| formula | symmetry | case | method | remark | result |
|---|---|---|---|---|---|
| triclinic PbH3F2NOS | P-1, triclinic | at p = 0.5 GPa | PET-MAD-S 1.6+D3(BJ) (machine-learned potential) | - | mean atomic volume 14 Å^3/atom |
| rhombohedral Mg2SrUO6 | R-3, rhombohedral | - | TASK | doubtful | hole effective mass (harmonic mean over directions) 2.977 m0 |
| Zn4SSe3 | Pmm2 | - | hybrid DFT (HSE06) | - | transverse elastic wave velocity in the polycrystal 2.484 km/s; Debye temperature (elastic) 293.2 K |
| monoclinic C12H10Se2 | P2_1/c, monoclinic | - | HSE06+D3 | - | theoretical Eg^dir 2.997 eV |
| ordered InTe0.5Se0.5 | - | 2D form | DFT (LDA) | - | theoretical electronic band gap 1.1 eV |
| double perovskite strontium aluminum tantalate | Fm-3m, cubic | - | hybrid DFT (HSE06) | doubtful: two programs disagree under PBEsol | extinction coefficient at 193 nm 0.488 |
| tetragonal Ni3Ag3Sn2 | P4mm, tetragonal | (001) plane strained biaxially by -3.6% | DFT (r2SCAN) | - | mean atomic volume 16 Å^3/atom |
| hexagonal RhCu6Pt | P-6m2, hexagonal | - | DFT (r2SCAN) | - | formation energy per atom 0.0 eV/atom |
| monoclinic Al2Te2ClBr | Cm, monoclinic | - | DFT (LDA) | - | hole effective mass (harmonic mean over directions) 0.462 m0 |
| monoclinic La2Pd2Cu | C2/m, monoclinic | - | DFT (r2SCAN) | - | mean atomic volume 23 Å^3/atom |
| tetragonal Nb5W4 | I4/mmm, tetragonal | - | MACE-MPA-0 (machine-learned potential) | - | wavenumber of the lowest-lying optical phonon at the Brillouin zone centre (negative if imaginary) 102.6 cm⁻¹ |
| Mn5In2Al | I4/mmm | - | DFT (r2SCAN) | doubtful: it relaxed to a cell whose proportions differ from the given one's by over 8%; without LO-TO splitting | highest phonon wavenumber at q = 0 (without LO–TO splitting) 258 cm⁻¹ |
| tetragonal LiZnCdGaSe4 | I-4, tetragonal | (110) plane strained biaxially by +2.25% | DFT (PBEsol) | - | me* 0.13 m0 |
| LuFeGa5 | P4/mmm | - | DFT (r2SCAN) | - | theoretical electronic band gap 0.0 eV |
| tetragonal Co3Pd5 | P4/mmm, tetragonal | (001) plane strained biaxially by -3% | hybrid DFT (HSE06) | - | magnetic moment per atom 1.0 Bohr magnetons per atom |
| tetragonal TiRuAl5 | P4/mmm, tetragonal | (001) plane strained biaxially by -1% | hybrid DFT (HSE06) | - | DOS within ~0.2 eV of EF 0.267 states/eV per atom |
| In3Al2P4As | Imm2 | - | hybrid DFT (HSE06) | - | theoretical electronic band gap 2.0 eV |
| cubic SbAuF6 | Fm-3m, cubic | - | DFT (r2SCAN) | - | mean atomic volume 21 Å^3/atom |
| rhombohedral Ga6AlP6As | R3m, rhombohedral | at p = 2 GPa | PET-MAD-S 1.6 (machine-learned potential) | - | mean atomic volume 20 Å^3/atom |
| monoclinic Sn2Ge2SeSTe2 | Pm, monoclinic | at p = 1 GPa | WC | - | theoretical Eg^dir 0.285 eV |
| rhombohedral Ca2BiSbO6 | R-3, rhombohedral | - | DFT (r2SCAN) | - | threshold energy for strong absorption (10 per micrometer) 3.525 eV; reflectivity R(λ = 589 nm) 14.57 %; n(589 nm) 2.235; extinction coefficient at 589 nm 0.000; n(193 nm) 1.918; extinction coefficient at 193 nm 0.985 |
| CuAl2-type iron digermanide | - | [100] axis strained uniaxially by +3% | DFT (r2SCAN) | doubtful: the average over energy may be far from the value at the Fermi level itself, and can even change the other way | DOS within ~0.2 eV of EF 0.381 states/eV per atom |
| Zr5TaGe4 | P4/m | +2% biaxial strain in the (001) plane | DFT (r2SCAN) | - | strain energy 12.20 meV per atom; mean in-plane stress (negative in compression) 4.725 GPa |
| monoclinic C10O10Mn2 | C2/c, monoclinic | fixed C10O10Tc2 cell | DFT (LDA) | - | theoretical Eg^dir 2.847 eV |
| trigonal GaAs5Se6Te3 | P3m1, trigonal | (0001) plane strained biaxially by -1.5% | r²SCAN+D3(BJ) | - | strain energy 4.128 meV per atom; mean in-plane stress (negative in compression) -1.830 GPa |
| orthorhombic Ca4Ga3Ge | Pmm2, orthorhombic | - | SevenNet-0 (machine-learned potential) | - | wavenumber of the lowest-lying optical phonon at the Brillouin zone centre (negative if imaginary) 49.25 cm⁻¹ |
| orthorhombic Tl2PdS2 | Cmc2_1, orthorhombic | - | PET-OMat-S (machine-learned potential) | - | mean atomic volume 26 Å^3/atom |
| tetragonal Nb3Fe2Ni | I4/mmm, tetragonal | - | DFT (PBEsol) | - | magnetic moment per atom 0.3 Bohr magnetons per atom |
| V2WO8 | Cmm2 | -1% biaxial strain in the (001) plane | DFT (r2SCAN) | - | mean atomic volume 13 Å^3/atom |
| Sn7Ge5 | Cm | - | PET-OMAD-S (machine-learned potential) | - | wavenumber of the lowest-lying optical phonon at the Brillouin zone centre (negative if imaginary) 24.21 cm⁻¹ |
| trigonal Ba3SrFe2O9 | P-3m1, trigonal | - | hybrid DFT (HSE06) | doubtful | hole effective mass (harmonic mean over directions) 1.902 m0 |
| monoclinic MgAg2GeSe4 | C2, monoclinic | - | DFT (r2SCAN) | - | threshold energy for strong absorption (10 per micrometer) 1.937 eV; reflectivity R(λ = 589 nm) 31.50 %; n(589 nm) 3.196; extinction coefficient at 589 nm 1.028; n(193 nm) 2.405; extinction coefficient at 193 nm 1.787 |